DFT results

When the reaction F* + HfCl4 → Cl* + HfFCl3 on a-SiO2 surface covered with fluorine at 4.1 atoms/nm² (at a gas pressure of 10 Pa, in a 1.45 nm² simulation cell) is calculated with transition-state theory on ωB97M-V//r2SCAN+rVV10 (remark: r2SCAN+rVV10 missed its lab check on sticking probabilities; an unconfirmed saddle; one patch of a glass that a learned potential made; the slab has a lower form; with estimated vibrations), the log10 of the net rate per site in s⁻¹ at 150 °C, ignoring competing reactions is -4.9, the log10 of the net rate per site in s⁻¹ at 250 °C, ignoring competing reactions is -4.1, the log10 of the net rate per site in s⁻¹ at 350 °C, ignoring competing reactions is -3.4 and the log10 of the net rate per site in s⁻¹ at 450 °C, ignoring competing reactions is -3.0.
When the reaction Ta(NMe2)5 → Ta(NMe2)4* + NMe2* (Ta(NMe2)5 = pentakis(dimethylamido)tantalum) on clean Co(0001) (at a gas pressure of 10 Pa, in a 0.84 nm² simulation cell) is calculated with transition-state theory on rev-vdW-DF2//r2SCAN+rVV10 (remark: this method missed its lab check on sticking probabilities; crowded by its periodic images; the product can fall back, so it assumes a further step that takes 1 s; with estimated vibrations), the log10 of the net rate per site in s⁻¹ at 150 °C, ignoring competing reactions is -3.7, the log10 of the net rate per site in s⁻¹ at 250 °C, ignoring competing reactions is -6.1, the log10 of the net rate per site in s⁻¹ at 350 °C, ignoring competing reactions is -7.8 and the log10 of the net rate per site in s⁻¹ at 450 °C, ignoring competing reactions is -8.9.
When the reaction Hf(NEtMe)4 → Hf(NEtMe)3* + NEtMe* (Hf(NEtMe)4 = tetrakis(ethylmethylamido)hafnium) at a full inhibitor layer of 3-hexyne (bound by hexyne → C6H9* + ½ H2; 3.2 per nm²) on clean Ru(0001) (at a gas pressure of 10 Pa, in a 1.57 nm² simulation cell) is calculated with transition-state theory on optB88-vdW//r2SCAN+rVV10 (remark: not checked against measurements; from a constrained structure, not a true saddle; the final products' energy is unknown; the inhibitors move aside, over an unknown barrier; with estimated vibrations), the log10 of the net rate per site in s⁻¹ at 150 °C, ignoring competing reactions is -49.9, the log10 of the net rate per site in s⁻¹ at 250 °C, ignoring competing reactions is -41.7 and the log10 of the net rate per site in s⁻¹ at 350 °C, ignoring competing reactions is -36.1.
When the reaction [C6H13S]* + HfCl4 → Cl* + [C6H13S]HfCl3 at a full inhibitor layer of hexanethiol (bound by HexSH + OH* → C6H13S* + H2O; 4.2 per nm²), less one molecule per cell, on a-HfO2 with an OH site density of 6.7 sites/nm² (at a gas pressure of 10 Pa, in a 1.19 nm² simulation cell) is calculated with transition-state theory on r2SCAN+rVV10 (remark: not checked against measurements; a lower path may exist; from a constrained structure, not a true saddle; in the adsorbed product the ligand only bridges to the surface; one patch of a glass that a learned potential made; the products lie above the transition state; the separated products may be too high; the top may be a constrained point on the way into the layer; with estimated vibrations), the log10 of the net rate per site in s⁻¹ at 150 °C, ignoring competing reactions is -5.1, the log10 of the net rate per site in s⁻¹ at 250 °C, ignoring competing reactions is -0.7 and the log10 of the net rate per site in s⁻¹ at 350 °C, ignoring competing reactions is 1.7.